First-principles data

According to HSE, NaInAs (space group C2/m) has a mean interatomic distance between sodium and its 4 nearest neighbouring atoms of 3.078 Å.